Calculated properties

Calculations on ZrSn4S10 (C2/m) with rVV10 yield a bulk modulus of 36 GPa.
With HISS, we obtain for Hf$_5$Fe$_4$Cu (101) (P4/mmm) (9.1 Å film) (remark: doubtful: it includes the strain energy of another functional's geometry) a surface energy of 3.13 J/m².
Calculations on RbInPo (001) (Cmcm) (11.0 Å film) with DFT (PBEsol) yield a surface energy of 0.29 J/m².
Calculations on SrAu$_2$Zn$_2$ (I4/mmm) with r2SCAN meta-GGA yield a density of states within about 0.4 eV of the Fermi level of 0.391 states/eV per atom.
With DFT (PBEsol), we obtain for Ba$_2$Au$_4$AgZn$_3$ (C222) a density of states within about 0.4 eV of the Fermi level of 0.413 states/eV per atom.
With PET-OMat-S (machine-learned potential), we obtain for TaTi$_3$Rh$_4$Cu$_{16}$ (P$\bar{4}$3m) a transverse speed of sound in a polycrystal of 2.544 km/s and an elastic Debye temperature of 362.6 K.
With MS1, we obtain for a S-for-C substitution in LuB$_2$C (Pbam) (1 in 8) a density of states within about 0.4 eV of the Fermi level of 0.184 states/eV per atom.
Calculations on a Co-for-Cr substitution (site 1 of 2) in chrome carbide (Cmcm) (1 in 18) with HSE06 hybrid DFT yield a substitution energy of 0.22 eV.